ordered AlP$_{0.5}$Sb$_{0.5}$ [I$\bar{4}$2d], (110) slab, 4.1 Å thick layer / DFT (r2SCAN) / surface formation energy: 0.63 J m⁻²
Ti-Ag-Zn compound TiAg$_3$Zn$_{12}$ [P4/mmm] / vdW-DF2 / mean density of states in a window of roughly ±0.4 eV centred on E$_F$: 0.289 states/eV per atom